DFT-PBEsol gives La₄PS₃ [I4/mmm] a bulk modulus of 87 GPa. DFT-HSE06 predicts that a neutral As vacancy (next to 2 B and 2 Ga) in InGa4BAs6 [P-4m2] (24-atom cell) has a net spin moment of the cell of 1 μB, a largest spin moment on one atom of 0.214 μB and a calculated gap between filled and empty levels of 0.065 eV. DFT-HSE06 predicts that AgFeZr2F11 [C2/m] (remark: doubtful) has a calculated widest gap near the Fermi level of 3.743 eV. SOGGA gives a neutral Hf monovacancy (16-fold site) in Hf₂RuSi₂ [C2/m] (simulation box of 30 atoms) a density of states within about 0.4 eV of the Fermi level of 0.527 states/eV per atom.